[DFT-r2SCAN] LaCuAl3 [I4mm, no. 107]: c-axis resistivity scaling figure of merit (ρ_0λ) = 24.99 10⁻¹⁶ Ω m²
[DFT-PBEsol] Ba2ZnCu [P4/mmm], on the lattice of Ba2AuCu: c-axis resistivity scaling figure of merit (ρ_0λ) = 10.69 10⁻¹⁶ Ω m²
[DFT-r2SCAN] Hf2Zr2O [P4/mmm, no. 123]: c-axis resistivity scaling figure of merit (ρ_0λ) = 11.07 10⁻¹⁶ Ω m²
[DFT-PBEsol] TiMoAu [P4/nmm]: c-axis resistivity scaling figure of merit (ρ_0λ) = 14.86 10⁻¹⁶ Ω m²
[DFT-r2SCAN] Ti4ZrRh [P4/mmm, no. 123], using the Hf4ZrRh cell parameters (remark: doubtful): c-axis resistivity scaling figure of merit (ρ_0λ) = 54.14 10⁻¹⁶ Ω m²
[DFT-r2SCAN] BaRu2GeAs [I4mm, no. 107]: c-axis resistivity scaling figure of merit (ρ_0λ) = 14.27 10⁻¹⁶ Ω m²
[DFT-r2SCAN] TaVGe [P4/nmm, no. 129]: c-axis resistivity scaling figure of merit (ρ_0λ) = 14.12 10⁻¹⁶ Ω m²
[DFT-r2SCAN] CaZn3Ge [P4mm, no. 99]: c-axis resistivity scaling figure of merit (ρ_0λ) = 19.79 10⁻¹⁶ Ω m²
[DFT-r2SCAN] TaWMoC3 [R3, no. 146]: c-axis resistivity scaling figure of merit (ρ_0λ) = 12.44 10⁻¹⁶ Ω m²
[DFT-PBEsol] CaIr2SiP [I4mm, no. 107], using the CaCo2SiP cell parameters: c-axis resistivity scaling figure of merit (ρ_0λ) = 10.87 10⁻¹⁶ Ω m²
[DFT-r2SCAN] CaZrIr2Al [I-4m2, no. 119]: c-axis resistivity scaling figure of merit (ρ_0λ) = 15.43 10⁻¹⁶ Ω m²
[DFT-r2SCAN] LaCd5 [P6/mmm], on the lattice of LaAg5: c-axis resistivity scaling figure of merit (ρ_0λ) = 15.22 10⁻¹⁶ Ω m²